Calculated properties

formula & case & method & remark & activation barrier from the adsorbed state [eV] & ΔE‡ measured from the infinitely separated reactants [eV] & reverse barrier height with respect to an intermediate [eV] & effective energy barrier including the desorption step (largest climb from any state to any later state) [eV] \\
\hline
α-cristobalite SiO2(101) with 4.9 single silanols per nm² & reaction O-H* + Sb(NMe2)3 → O-Sb(NMe2)2* + HNMe2 (first ligand exchange), 1.63 nm² cell & rev-vdW-DF2//r2SCAN+rVV10 & r2SCAN+rVV10 missed its lab check on barriers; a barrierless path may exist & 0.09 & -0.88 & 0.19 & 0.09 \\